compound; symmetry; case; functional; remark; result
rhombohedral MoSiC2; R3m; neutral O interstitial, 28-atom cell; DFT (PBE); doubtful: the average over energy may be far from the value at the Fermi level itself, and can even change the other way; density of electronic states g(E) within roughly 0.4 eV on either side of the Fermi level 0.440 states/eV per atom
CdTeMoO6; P-421m; -; DFT-LDA; -; electron effective mass 1.56 m_e
CuPt-ordered InAlP2; R3m; (11-20) surface, 8.1 Å film; DFT (PBE); -; conduction band minimum below the vacuum level 4.02 eV
WMoTe4; P-6m2; neutral Te-on-W antisite, 24-atom cell; PBE+D3(BJ); -; "average outward breathing displacement of the defect's nearest neighbours 0.247 Å; largest host-atom relaxation distance 0.572 Å"
tetragonal CsSeO4; I41/amd; (001)-oriented surface, 14.6 Å film; r2SCAN meta-GGA; -; E_surf 0.13 J m⁻²
L10 NiPd; P4/mmm; -; DFT (PBE); doubtful: the cell and its end members may not have kept one structure; ΔH_mix from the Fm-3m end members Ni and Pd 44.12 meV atom⁻¹
SiS2; P42/nmc; sheet, 1 layer; PET-OMat-S+D3(BJ) (machine-learned potential); -; cleaving energy 0.30 J m⁻²
rhombohedral FePd; R-3m; (10-10)-oriented surface, 5.5 Å film; DFT (PBE); -; "mean NN distance 2.533 Å; film thickness t from the outermost nuclear positions 4.739 Å; separation of the closest pair of atoms 2.466 Å"